Simulation summary

Task: estimate the PBE+D3 result for zinc-blende ZnS [F-43m] (+1.5% uniaxial strain along [111], other dimensions held).
Answer: energy relative to the unstrained cell 2.120 meV/atom and uniaxial stress, positive in tension 2.121 GPa

Q: What does DFT (PBEsol) give for AgCuAl2 [#225] (remark: without LO-TO splitting)?
A: The highest zone-center phonon frequency is 238 cm-1.

Task: estimate the DFT (PBEsol) result for rock-salt lanthanum monotelluride [#225].
Answer: density of states within about 0.2 eV of the Fermi level 0.694 states/eV per atom, mean Fermi velocity 6.363 10⁵ m/s, Drude plasma energy (mean over directions) 4.968 eV and resistivity times mean free path, ρλ (mean over directions) 13.68 10⁻¹⁶ Ω m²

Task: estimate the DFT (PBEsol) result for TaRuAgAl [I-4m2] (remark: without LO-TO splitting).
Answer: highest zone-center phonon frequency 281 cm-1

Task: estimate the r2SCAN meta-GGA result for VNbCN [Pmm2].
Answer: density 7.018 g/cm³, mean distance to the nearest neighbour 2.155 Å, lattice constant a 2.761 Å, lattice constant b 2.912 Å, lattice constant c 4.998 Å and mean distance from the V site to its 6 nearest neighbours 2.143 Å

Task: estimate the DFT (PBE) result for ScInN2 [P4/mmm] (remark: doubtful).
Answer: hole mass (harmonic mean over directions) 0.528 m_e

Experimentally, BeSe (F-43m) has a smallest direct gap of 5.5 eV (zincblende, direct gap at zone centre).
Q: What does GW (G0W0 from LDA) give for zinc-blende BeSe [F-43m]?
A: The calculated smallest direct gap is 5.594 eV.

Task: estimate the DFT (PBEsol) result for zinc-blende SiGe.
Answer: hole mass (harmonic mean over directions) 0.144 m_e